Computed values

Within r2SCAN+U, MnP3O9 (P-1) is found to have a per-atom electron population of the occupied Mn(3d) states of 4.8, a centroid of the occupied Mn 3d PDOS (E_VBM = 0) of -3.45 eV, a per-atom electron population of the occupied P(3p) states of 1.1, a centroid of the occupied P 3p PDOS (E_VBM = 0) of -6.18 eV, a per-atom electron population of the occupied O(2p) states of 5.0 and a centroid of the occupied O 2p PDOS (E_VBM = 0) of -3.53 eV.

SnP4O12 (C2/c) was studied in DFT-r2SCAN, where its per-atom electron population of the occupied Sn(5s) states equals 0.6, its centroid of the occupied Sn 5s PDOS (E_VBM = 0) equals -9.04 eV, its per-atom electron population of the occupied Sn(5p) states equals 0.9, its centroid of the occupied Sn 5p PDOS (E_VBM = 0) equals -6.44 eV, its per-atom electron population of the occupied P(3p) states equals 1.2 and its centroid of the occupied P 3p PDOS (E_VBM = 0) equals -6.33 eV.